[r2SCAN] Cs1 Na2 Rb1 S1 Se1 (No. 44): formation energy per atom = -1.30 eV/atom
[rSCAN] As1 Cl1 Se1 (No. 156), two-dimensional crystal, 1 monolayer (remark: doubtful: it includes the strain energy of another functional's geometry): formation energy per atom = -0.39 eV/atom
[SCAN+rVV10] Cd1 Hg1 Se3 Zn1 (No. 8) (remark: doubtful: it includes the strain energy of another functional's geometry): formation energy per atom = -0.52 eV/atom
[HSE06] Ge1 N1 Ti2 (No. 194): formation energy per atom = -1.27 eV/atom
[BEEF-vdW] Ba1 Cu1 La1 S3 (No. 11) (remark: doubtful: it includes the strain energy of another functional's geometry): formation energy per atom = -1.80 eV/atom
[PBEsol] Ga1 Hf6 Sb2 (No. 189): formation energy per atom = -0.54 eV/atom
[N12] Au1 Ge1 Hf4 N2 (No. 187) (remark: doubtful: it includes the strain energy of another functional's geometry): formation energy per atom = -1.11 eV/atom
[PBEsol] Ga2 In3 Sn2 (No. 12): formation energy per atom = 0.01 eV/atom
[PBEsol] Ag2 Au2 Ba1 Se8 Sn2 Sr1 (No. 3): formation energy per atom = -0.66 eV/atom
[SevenNet-0 (machine-learned potential)] Ag2 In1 O4 Sc1 (No. 164): formation energy per atom = -1.70 eV/atom
[LDA] URhSn (P-62m) (remark: doubtful: it includes the strain energy of another functional's geometry): formation energy per atom = -0.31 eV/atom
[r2SCAN] Hf3CoGe2 (Pnma): formation energy per atom = -0.64 eV/atom